When the reaction NiO(dmap)* → NiO* + dmap* on Ni(111) (dmap: 1-dimethylamino-2-propoxide) is calculated with harmonic transition-state theory on RPBE//rev-vdW-DF2 (remark: the saddle has no imaginary mode on a rigid slab; DFT didn't follow the whole path), the decadic logarithm of the forward rate coefficient in s⁻¹ at 200 °C is -3.6, the decadic logarithm of the forward rate coefficient in s⁻¹ at 300 °C is -0.8, the decadic logarithm of the forward rate coefficient in s⁻¹ at 400 °C is 1.2 and the log10 of the reverse reaction rate per site in s⁻¹ at unit coverages and 300 °C is 8.3.